Simulation summary

* the reaction MoCp(CO)2(NO)* → MoCp(CO)2* + NO* on Mo(321) precovered with 10.8 NH per nm², 1.67 nm² cell: rev-vdW-DF2 (remark: this method missed its lab check on clean surfaces' barriers; the surface itself rearranges; an adsorbed state may be short-lived; it may split as it lands; the barrier may be far too high, as the path may not begin at the reactant's lowest pose; only an estimate, as no saddle converged) activation barrier relative to the adsorbed reactant 0.79 eV
* reaction Ru(cymene)(tmm)* → Ru(CH2C(CH)CH2)(cymene)* + H* on Ru(0001) precovered with 5.0 O per nm², 1.59 nm² cell, cymene: p-cymene, tmm: trimethylenemethane: optB88-vdW//rev-vdW-DF2 (remark: the same calculation in rev-vdW-DF2 missed its lab check on clean surfaces' barriers; the barrier may be too low, as DFT didn't follow the whole path) activation barrier relative to the adsorbed reactant 0.66 eV
* reaction Rh(MeCp)(chd)* → Rh(chd)* + (MeCp)* on Rh(211) precovered with 11.2 H per nm², 1.78 nm² cell, chd: 1,3-cyclohexadiene: rev-vdW-DF2 (remark: this method missed its lab check on clean surfaces' barriers; an adsorbate's ring lies on the surface, and has nearly left its metal) activation barrier relative to the adsorbed reactant 0.23 eV
* reaction Ir(Me-amd)(CO)2* → Ir(CO)2* + Me-amd* on Ir(111) precovered with 23.0 B per nm², 1.61 nm² cell, Me-amd: N,N'-dimethylacetamidinate: RPBE//rev-vdW-DF2 (remark: the layer has a lower arrangement that the search missed; the barrier may be far too high, as the path may not begin at the reactant's lowest pose; the search may have missed a lower arrangement of the layer; DFT didn't follow the whole path) activation barrier relative to the adsorbed reactant 1.27 eV, energy of the activated complex relative to the reactant in the gas phase -0.05 eV
* Ru(PF₃)₃* → Ru(PF₃)₂* + PF₃* on Al/Ru-terminated RuAl(110): RPBE//rev-vdW-DF2 activation barrier relative to the adsorbed reactant 0.06 eV
* CH₃NH* → CH₂NH* + H* on the Al-terminated NiAl(100) surface: rev-vdW-DF2 (remark: this method missed its lab check; the barrier may be too low, as DFT didn't follow the whole path) activation barrier relative to the adsorbed reactant 1.17 eV